First-principles data

Q: What does r2SCAN give for a cubic Pt$_3$Al(110) slab?
A: The γ$_{surf}$ is 1.98 J/m².

Q: What does r2SCAN give for the (001) surface of NaPt8 in C2/m?
A: The γ$_{surf}$ is 1.21 J/m².

Task: estimate the r2SCAN+rVV10 result for an orthorhombic As1 Cu1 Te1(100) slab in Pnma.
Answer: γ$_{surf}$ 0.50 J/m²

Q: What does r2SCAN+U give for the (010) surface of Sr9Ti6O20(O2) in P2/m?
A: The γ$_{surf}$ is 0.37 J/m².

Q: What does r2SCAN give for the (02-21) surface of SrGe4O9 in P321?
A: The γ$_{surf}$ is 1.12 J/m².

Task: estimate the r2SCAN+rVV10 result for a trigonal K1 La2 Sb1 Te2(01-12) slab in P-3m1.
Answer: γ$_{surf}$ 0.48 J/m²

Task: estimate the r2SCAN result for the (111) surface of Zr3TiO in Pm-3m.
Answer: γ$_{surf}$ 1.87 J/m²

Task: estimate the r2SCAN+rVV10 result for the (101) surface of Ag2GaAlTe4 in I-4.
Answer: γ$_{surf}$ 0.42 J/m²

Task: estimate the r2SCAN result for a tetragonal ordered TiGa$_{0.5}$Al$_{0.5}$(110) slab in P4/mmm.
Answer: γ$_{surf}$ 1.70 J/m²

Q: What does r2SCAN+rVV10 give for an orthorhombic Na4 Se3 Te1 Ti1(101) slab in Pnma (remark: perhaps lowered by a distortion)?
A: The γ$_{surf}$ is 0.34 J/m².

Q: What does r2SCAN give for a tetragonal Co1 Ga2 Mg1(100) slab in I4/mmm (remark: perhaps lowered by a distortion)?
A: The γ$_{surf}$ is 0.57 J/m².

Q: What does r2SCAN+rVV10 give for an orthorhombic O2 Rb2 Zn1(112) slab in Ibam?
A: The γ$_{surf}$ is 0.57 J/m².

Q: What does r2SCAN give for the (001) surface of LaTa3N6 in P21/m (remark: may be polar)?
A: The γ$_{surf}$ is 1.07 J/m².

Q: What does r2SCAN give for a monoclinic Ca1 La2 O6 Zr1(112) slab in P2$_1$/c?
A: The γ$_{surf}$ is 1.10 J/m².

Task: estimate the r2SCAN+rVV10 result for the (102) surface of KCuSnTe2 in Pnma (remark: may be polar).
Answer: γ$_{surf}$ 0.26 J/m²

Task: estimate the r2SCAN+D4 result for a triclinic Ge1 S1 Se1(100) slab in P-1.
Answer: γ$_{surf}$ 0.11 J/m²

Q: What does r2SCAN give for a cubic Bi2 Ge2 O7(331) slab in Fd-3m (remark: may be polar)?
A: The γ$_{surf}$ is 0.71 J/m².

Task: estimate the r2SCAN result for a triclinic As1 La7 O48 Sb8 Ti8(001) slab in P1.
Answer: γ$_{surf}$ 0.94 J/m²

Q: What does r2SCAN give for a Heusler LiNi$_2$Ge(110) slab?
A: The γ$_{surf}$ is 1.19 J/m².

Q: What does r2SCAN give for a monoclinic Mg3 S1 Se2(010) slab in Cc?
A: The γ$_{surf}$ is 0.58 J/m².

Q: What does r2SCAN give for the (20-1) surface of ZnHf6N3 in P21/m?
A: The γ$_{surf}$ is 1.67 J/m².

Q: What does r2SCAN give for the (100) surface of Na2Ti2O5 in Ima2?
A: The γ$_{surf}$ is 0.98 J/m².

Task: estimate the r2SCAN+rVV10 result for a rhombohedral Dy1 Rb1 S2(10-11) slab in R-3m.
Answer: γ$_{surf}$ 0.70 J/m²

Q: What does r2SCAN+rVV10 give for a trigonal As2 Cd2 Se3 Sr4(01-14) slab in P-3m1?
A: The γ$_{surf}$ is 0.63 J/m².

Task: estimate the r2SCAN+rVV10 result for a cubic Ca1 Cs2 F6 Hg1(211) slab in Fm-3m.
Answer: γ$_{surf}$ 0.65 J/m²

Task: estimate the r2SCAN+rVV10 result for a spinel CdIn$_2$S$_4$(310) slab.
Answer: γ$_{surf}$ 0.68 J/m²

Q: What does r2SCAN+rVV10 give for a rhombohedral Al7 Cr3 Te14(0001) slab in R-3?
A: The γ$_{surf}$ is 0.12 J/m².

Q: What does r2SCAN give for an orthorhombic Co1 Cr1 O4 Sc1(211) slab in Imma (remark: may be polar)?
A: The γ$_{surf}$ is 1.61 J/m².

Q: What does r2SCAN+rVV10 give for a rhombohedral In3 Se2(01-15) slab in R-3m?
A: The γ$_{surf}$ is 0.39 J/m².

Task: estimate the r2SCAN result for a monoclinic Lu1 N1 O2 Si1(100) slab in C2/c.
Answer: γ$_{surf}$ 1.50 J/m²

Q: What does r2SCAN+rVV10 give for an orthorhombic B6 Er1 Ho1 Os1(311) slab in Pbam?
A: The γ$_{surf}$ is 2.82 J/m².

Task: estimate the PBEsol result for an orthorhombic B6 Ge1 Li1(110) slab in Cmce.
Answer: γ$_{surf}$ 2.46 J/m²